[transition-state theory on rev-vdW-DF2//r²SCAN+rVV10 (no better than guessing on published processes)] bare TiN(100) vs. amorphous SiO₂ (4.1 OH nm⁻²), initial uptake of bis(ethylbenzene)molybdenum after the inhibitor bis(dimethylamino)dimethylsilane (100 Pa; a layer with a one-molecule gap in each cell wherever it stays), precursor at 10 Pa (remark: this method missed its lab check on sticking probabilities; first steps on ideal surfaces, not a film's selectivity; one patch of a glass that a learned potential made; the slab has a lower form; this approach missed its lab check on selectivity; uptake on SiO2 is rough; uptake on TiN(100) is rough): lg of the uptake rate on TiN(100) relative to that on SiO₂, at 150 °C = 20.3, lg of the uptake rate on TiN(100) relative to that on SiO₂, at 250 °C = 16.4